{"formula": "VPdZn6", "sg": "P4/mmm", "xc": "PBEsol", "atomic volume [A^3/atom]": 13.8}
{"formula": "Cu3Rh2Ir6PS16", "sg": "I-42m", "xc": "HSE06", "atomic volume [A^3/atom]": 17.2}
{"formula": "TiGeO2", "sg": "Pmm2, orthorhombic", "xc": "r2SCAN+U", "atomic volume [A^3/atom]": 14.3}
{"formula": "TiRu2P3", "sg": "P2_1/c, monoclinic", "case": "no spin", "xc": "r2SCAN+rVV10", "atomic volume [A^3/atom]": 14.1}